amorphous InGaZnO4 generated with a cooling rate of 3 K/ps, Zn atom (neighbours O at 1.95, 2.03, 2.04, 2.09 and 2.30 Å; nearest metal Zn at 2.76 Å; 5.06 Å from the defect) at an O vacancy holding one H (charge 0; as H on metal; the missing O was bonded to 1 In, 1 Ga and 1 Zn; nearest metals Ga at 2.0 Å, In at 2.0 Å, Zn at 2.1 Å, Zn at 2.8 Å and Ga at 3.0 Å) / LAK on r2SCAN geometries (remark: a learned potential made the glass; it may ionize in a larger cell; this form is never the stable one in HSE06) / l = 0 component of the spin population in the atom's PAW augmentation sphere 0.006 electrons / α minus β p-electron population in the atom's PAW sphere 0.004 electrons / nd↑ − nd↓ in the atom's PAW sphere 0.001 electrons